Simulation summary

Q: What does r2SCAN+rVV10 give for a supported Ag_3 cluster on a single layer of MoS2 (no chemical reaction with the support) (remark: this method missed its lab check; the program warned about an electronic state)?
A: The energy of the heaped or upright form less the flat-lying form is -0.25 eV.

Q: What does HSE06+D3(BJ)//r2SCAN+rVV10 give for a 2-atom Mo cluster on monolayer h-BN (unreacted with the surface) (remark: the same calculation in r2SCAN+rVV10 missed its lab check; the flat form isn't level)?
A: The energy of the heaped or upright form less the flat-lying form is 0.19 eV.

Q: What does r2SCAN+rVV10 give for a 2-atom Ru cluster on α-cristobalite SiO2(101) with 4.9 Si-CH3 per nm² (unreacted with the surface) (remark: this method missed its lab check; may include a change of the surface itself; rests on an intact structure that is metastable against reacting with the surface; its magnetic state differs between methods; the flat form isn't level)?
A: The energy of the heaped or upright form less the flat-lying form is -0.30 eV.

Q: What does rev-vdW-DF2 give for an adsorbed tungsten cluster of 6 atoms on clean α-Al2O3(0001) (no chemical reaction with the support) (remark: the same calculation in r2SCAN+rVV10 missed its lab check; the flat form isn't level)?
A: The energy of the heaped or upright form less the flat-lying form is -0.45 eV.